Crystal, Case, Functional, Remark, "Hf 4f7/2 binding energy (referenced to the vacuum level of the adsorbate-free surface, calibrated to one measured line) [eV]"
hydroxylated m-HfO2(-111) with terminal and bridging OH coverages of 2.3 and 2.3 nm⁻², "surface Hf atom (bonded to 6 O, and to S of the adsorbate; 1.8 Å below the adsorbate-free surface's top heavy atom) beside intact adsorbed PhSH, at a coverage of 0.76/nm²", r²SCAN ΔSCF on r²SCAN+rVV10 geometries, "its lab check passed, but had no case like this; its calibration, in a metal, may not carry over; less sure for a transition metal in a compound", 21.37